First-principles data

gas-phase reaction Bi(OEt)3 + NH3 → Bi(NH2)(OEt)2 + EtOH by ωB97M-V//PBE0-D3(BJ) (remark: not checked against measurements; the saddle lies below the separated products; the barrier from the reactants' complex may be much higher) => single-step enthalpy barrier at 298 K from separated reactants 34.7 kJ mol⁻¹, Δ‡G (one step, 298 K, 1 bar, from separated reactants) 83 kJ mol⁻¹, Δ‡G (one step, 500 K, 1 bar, from separated reactants) 117 kJ mol⁻¹, Δ‡G (one step, 700 K, 1 bar, from separated reactants) 150 kJ mol⁻¹
gas-phase reaction P(OtBu)3 + H2O → P(OH)(OtBu)2 + tBuOH by ωB97M(2)//PBE0-D3(BJ) (remark: not checked against measurements; the barrier from the reactants' complex may be much higher) => single-step enthalpy barrier at 298 K from separated reactants 174.5 kJ mol⁻¹